With binary-encounter-Bethe (BEB) theory on Hartree-Fock orbitals with an ωB97M-V threshold, we obtain for gaseous LaCl3 (name: lanthanum trichloride) (remark: not checked against measurements; Hartree-Fock's electronic state may differ from DFT's) a peak total electron-impact ionisation cross-section of 14.4 Å² and an electron energy at which the ionization cross section peaks of 68 eV.
Calculations on the gas-phase dissociation GaF3(PMe3) → GaF3 + PMe3 with B2GP-PLYP-D3(BJ)//ωB97X-D3(BJ) (remark: not checked against measurements) yield a BDE at 0 K of 1.76 eV.